| Formula | Symmetry | Functional | Enthalpy of formation [eV atom⁻¹] |
|---|---|---|---|
| CmRuCu | Imma | r2SCAN | -0.22 |
| CsPbNbS$_4$ | No. 11 | r²SCAN+rVV10 | -1.12 |
| Li$_2$PdSb | No. 216 | r2SCAN | -0.70 |
| SnGe$_2$Se$_3$ | No. 11 | r²SCAN+rVV10 | -0.28 |